DFT results

Q: What does HSE06 on r2SCAN+rVV10 geometries give for antipolar o-HfO2 (Pbca) (clamped to the polar phase's (011) plane at -3% biaxial strain, in its own lowest orientation) (remark: not checked against measurements)?
A: The energy relative to the polar Pca21 film is -19.7 meV per formula unit.

Task: estimate the r2SCAN+rVV10 result for antipolar orthorhombic (Pbca) HfO2 doped with 6.25 cat.% Al, charge-compensated by oxygen vacancies on 1.56% of the O sites (clamped to the polar phase's (001) plane at -1% biaxial strain, in its own lowest orientation, one quasi-random Hf30Al2O63 cell) (remark: not checked against measurements).
Answer: energy relative to the polar Pca21 film -9.9 meV per formula unit

Task: estimate the r2SCAN+rVV10 result for monoclinic (P21/c) Hf0.5Zr0.5O2 with Ge on 6.25% of the cation sites (clamped to the polar phase's (001) plane at -3% biaxial strain, in its own lowest orientation, one quasi-random Hf15Zr15Ge2O64 cell) (remark: not checked against measurements).
Answer: energy relative to the polar Pca21 film -41.8 meV per formula unit

Task: estimate the HSE06 on r2SCAN+rVV10 geometries result for antipolar orthorhombic (Pbca) Hf0.5Zr0.5O2 with Ti on 6.25% of the cation sites (clamped to the polar phase's (001) plane at +2% biaxial strain, in its own lowest orientation, one quasi-random Hf15Zr15Ti2O64 cell) (remark: not checked against measurements).
Answer: energy relative to the polar Pca21 film 3.0 meV per formula unit